First-principles data

[DFT-r2SCAN] Li2Lu2STe3 in C2, #5: low-frequency dielectric constant = 7.0
[r²SCAN+D3(BJ)] Cl2F2RbSc in P4/mmm, #123: low-frequency dielectric constant = 6.9
[r²SCAN+D4] ClO2Rb in Cmcm, #63, ε_biax = -1% in the (001) plane: low-frequency dielectric constant = 5.3
[DFT-r2SCAN] Ga2HfMgO6 in R3, #146, -1.2% uniaxial deformation along [11-20]: low-frequency dielectric constant = 14.9
[DFT-PBEsol] B1 zinc oxide, uniaxial [111] strain of -1.5%, laterally clamped: low-frequency dielectric constant = 23.3 [experiment: unstrained ZnO (P63mc): static permittivity = 9.26]
[DFT-PBEsol] N4Nb3O4Ta in Cm, #8: low-frequency dielectric constant = 55.5
[DFT-PBEsol] AlGaPoTe4 in I-4, #82: low-frequency dielectric constant = 20.6
[r²SCAN+D4] CsRb5Au2Br4 in C2/m, -1% biaxial strain in the (001) plane: low-frequency dielectric constant = 5.1